DFT results

Crystal  System  Method  Remark  Isotropic hyperfine parameter a(⁶⁹Ga) [MHz]  Anisotropic part (A∥ − a_iso)/2 of the ⁶⁹Ga hyperfine interaction [MHz]
GaN  substitutional Pb impurity at the Ga site (PbGa), charge 0, spin 1/2, about C3v symmetry, nucleus: Ga with 4 N at 1.95 to 1.96 Å, 2.92 Å from the atom with the most spin  r²SCAN on HSE06 geometries  the isotropic part lacks core polarization; in a test radical the isotropic part was over 25% off the all-electron value  -6.37  0.44